DFT results

## InCuPdTi (F-43m), neutral Ti_Pd, 32-atom supercell, elemental reference states
r2SCAN results
ΔE_f: 2.0 eV

## Cr3Mo5N8 (Pmm2), neutral C_i, 32-atom supercell, elemental reference states
r2SCAN results
remark: doubtful: the cells may be in different spin or electronic states, so their differences needn't come from the stated change
ΔE_f: 2.8 eV

## CuNb3 (P4/nmm), neutral V_Cu, 32-atom host supercell, Cu-rich regime
PET-OMat-S (machine-learned potential) results
ΔE_f: 1.4 eV

## Sc2Mn2CSi2 (I4/mmm), neutral Sc interstitial, 35-atom cell, from the pure elements
HSE06 results
remark: doubtful: it includes the strain energy of another functional's geometry
ΔE_f: 4.2 eV